Computed values

1. reaction cyclo[C(CH(CH3)2)CHCHC(CH3)(O)CHCH]* → cymene* + O* on Ru(10-11), cymene: p-cymene: r2SCAN+rVV10//rev-vdW-DF2 (remark: not checked against measurements) surface reaction energy ΔE, each adsorbate in its own cell -1.24 eV